Calculated properties

Crystal & Symmetry & Functional & Result \\
\hline
SrPtGa & No. 62 & r2SCAN & main component Vzz of the EFG tensor at Sr 2.84 ×10²¹ V/m²; EFG asymmetry parameter η at the Sr site 0.15; magnitude of the Sr quadrupole coupling constant 21.0 MHz; position of the highest-frequency peak in the strontium NQR spectrum 3.49 MHz; main component Vzz of the EFG tensor at Ga 2.16 ×10²¹ V/m²; EFG asymmetry parameter η at the Ga site 0.56 \\
La2Pd5Cu2 & P4/mmm & r2SCAN & unscreened plasma energy of the conduction electrons 3.62 eV; smallest eigenvalue of the unscreened plasma frequency tensor 3.51 eV; energy of the lowest-lying plasmon 9.71 eV; percentage of solar radiation absorbed by an opaque slab 47 %; light transmittance τv of a 10 nm layer 25 %; hyperbolic bandwidth 0.00 eV \\